{"formula": "IrAl", "sg": "Pm-3m", "case": "free-standing 1.82 nm thick (111) film, 21 atomic layers, both faces Al-terminated, 300 K, current along [10-1]", "xc": "PBEsol on rescaled r²SCAN geometries", "remark": "not checked against measurements", "ballistic conductance per unit width at E − EF = -0.2 eV [G₀/nm]": 11.5, "ballistic conductance per unit width at E − EF = -0.1 eV [G₀/nm]": 9.81, "ballistic conductance per unit width at E − EF = +0.1 eV [G₀/nm]": 7.68, "ballistic conductance per unit width at E − EF = +0.2 eV [G₀/nm]": 6.74}
{"formula": "(0001) surface of β-Si3N4 covered by 6.0 NH2 and 6.0 NH per nm²", "case": "reaction N-HfCl2(NH2)* + NH3 → N-HfCl(NH2)2* + HCl (co-reactant's ligand exchange; following N-H* + HfCl4 → N-HfCl3* + HCl and then N-HfCl3* + NH3 → N-HfCl2(NH2)* + HCl; the grafted Hf is bonded to one N and three NH2 of the surface), 1.50 nm² cell", "xc": "ωB97M-V//r²SCAN+rVV10", "remark": "not checked against measurements", "reactant adsorption energy (negative if bound) [eV]": -0.48, "E(separated products) − E(separated reactants) [eV]": 1.32, "E_rxn with the gaseous product still adsorbed, relative to the separated reactants [eV]": -0.41, "desorption energy of the gas-phase product [eV]": 1.72}
{"formula": "a-In–Ga–Zn–O with cation ratio In:Ga:Zn = 4:2:3", "case": "O atom (bonded to 1 In, 1 Ga and 1 Zn; 2.92 Å from the defect) at interstitial H (charge +1; as a hydroxyl; nearest metals Zn at 2.3 Å, Zn at 2.4 Å, In at 2.7 Å, In at 2.8 Å and Ga at 2.9 Å)", "xc": "r²SCAN", "remark": "such values missed their lab check; a learned potential made the glass; the structure isn't a minimum in HSE06; includes a lasting rearrangement of the glass", "¹⁷O NMR quadrupolar coupling parameter C_Q [MHz]": 5.31, "quadrupolar asymmetry parameter ηQ": 0.52}
{"formula": "non-crystalline TiSi2O6", "case": "one H2 molecule, at one cell's lowest site, centred 2.84 Å from the nearest atom of the undisturbed glass, closest contact H to O 2.82 Å, at rest", "xc": "r²SCAN+rVV10", "remark": "a learned potential made the glass; bonds of the glass change; counted from a lower form of the glass", "largest harmonic wavenumber of the guest species with the host immobilized [cm-1]": 4360, "guest harm. vib. freq. (2nd highest, glass fixed) [cm-1]": 220, "rigid-host harmonic frequency ω of guest mode 3 (in descending order of frequency) [cm-1]": 190, "4th highest harmonic frequency from the guest-only partial Hessian [cm-1]": 150, "5th highest harmonic frequency from the guest-only partial Hessian [cm-1]": 120}
{"formula": "tetragonal (P42/nmc) ZrO2 co-doped with La on 6.25% and Ce on 3.12% of the cation sites, with compensating vacancies on 1.56% of the O sites", "case": "stress-free, one quasi-random Zr29La2CeO63 cell", "xc": "r²SCAN", "remark": "the same calculation in r2SCAN+rVV10 missed its lab check; the tetragonal cell is distorted, and is tetragonal only on average", "orientationally averaged static dielectric constant, clamped cell": 47.2, "minimum principal value of the static relative permittivity tensor at fixed strain": 23.0, "intermediate principal static κ at fixed strain": 47.3, "ε_max^S (static, largest principal value)": 71.3}
{"formula": "the La vacancy on La-terminated C15 Al2La(111)", "case": "ideal cut", "xc": "RPBE", "remark": "not checked against measurements; another, rearranged cut of this plane is lower; this ideal face wouldn't be stable in equilibrium", "E_f^eff at 300 °C (relative to stoichiometric bulk) [eV]": 0.08}
{"formula": "gas-phase reaction Si(OEt)4 + NH3 → Si(NH2)(OEt)3 + EtOH", "xc": "transition-state theory on CCSD(T)//PBE0-D3(BJ)", "remark": "not checked against measurements; the barrier from the reactants' complex may be much higher", "log10 of the effective first-order rate constant in s⁻¹ for 100 Pa of coreactant at 200 °C": -12.0, "log10 of the effective first-order rate constant in s⁻¹ for 100 Pa of coreactant at 300 °C": -9.5, "log10 of the effective first-order rate constant in s⁻¹ for 100 Pa of coreactant at 400 °C": -7.7}
{"formula": "Al(CH3O)Cl2(a) → Al(CH3O)Cl(a) + Cl(a) on the Al-terminated (110) face of Al3Ta", "xc": "harmonic transition-state theory on rev-vdW-DF2", "remark": "this method missed its lab check on barriers", "log₁₀ of the forward rate constant kf (s⁻¹) at 200 °C": 7.0, "log₁₀ of the forward rate constant kf (s⁻¹) at 300 °C": 8.0, "log₁₀ of the forward rate constant kf (s⁻¹) at 400 °C": 8.8, "log10 of the reverse rate constant in s⁻¹ at 300 °C, per site at unit coverages": 12.7, "log10 of the reactive sticking coefficient at 300 °C": 0.0}
{"formula": "4H-SiC", "case": "vacancy–Ge defect pair (V_{C}–Ge_{Si}), 4H polytype, charge +1, spin 1/2, on the hexagonal site of Si and the quasi-cubic site of C, about Cs symmetry, nucleus: Si with 3 C at 1.85 to 1.90 Å, with the most spin, mean of 2 alike", "xc": "HSE", "remark": "the isotropic part lacks core polarization", "smallest-magnitude principal value of the ²⁹Si hyperfine tensor [MHz]": -107, "²⁹Si hyperfine parameter A2 (principal values ordered by magnitude) [MHz]": -110, "largest-magnitude principal component of A(²⁹Si) [MHz]": -161}
{"formula": "short-circuited Pt/PbTiO3/Pt heterostructure (tetragonal P4mm film, all layers (001)-oriented)", "case": "17 cation planes thick, ending in TiO2, fcc Pt strained to fit the film, abrupt single-domain model, with Hf in place of all the outermost cations at its top interface, polarized away from the top interface, planes counted from the interface that the polarization points away from", "xc": "r²SCAN+rVV10", "remark": "not checked against measurements", "local cation–anion polar displacement normal to the interface at cation plane 1 [angstrom]": 0.53, "local cation–anion polar displacement normal to the interface at cation plane 2 [angstrom]": 0.48, "local cation–anion polar displacement normal to the interface at cation plane 3 [angstrom]": 0.33, "local cation–anion polar displacement normal to the interface at cation plane 4 [angstrom]": 0.48, "local cation–anion polar displacement normal to the interface at cation plane 5 [angstrom]": 0.34, "local cation–anion polar displacement normal to the interface at cation plane 6 [angstrom]": 0.47}
{"formula": "iron-doped tetragonal Hf0.5Zr0.5O2 (space group P42/nmc) with Fe on 6.25% of its cation sites and compensating vacancies on 1.56% of its O sites", "case": "stress-free, one quasi-random Hf15Zr15Fe2O63 cell", "xc": "r²SCAN", "remark": "the same calculation in r2SCAN+rVV10 missed its lab check", "ΔE relative to the polar Pca2_1 phase [meV per formula unit]": 30.3}
{"formula": "gaseous ZnMe(NC4H8)⁺", "case": "doublet, cation of: methyl(pyrrolidino)zinc", "xc": "ωB97X-D3(BJ)", "Hirshfeld charge of the zinc atom [e]": 0.63, "methyl ligand charge (Hirshfeld) [e]": -0.09, "Hirshfeld charge on the pyrrolidino ligand [e]": 0.46, "Hirshfeld spin population ρ_spin(Zn)": 0.04, "Hirshfeld spin population on the methyl ligand": -0.01, "Hirshfeld spin population on the pyrrolidino ligand": 0.97}